PBEsol+DMFT gives PtNb<sub>4</sub> [R-3m, #166] a computed VBM–CBM gap of 0.00 eV.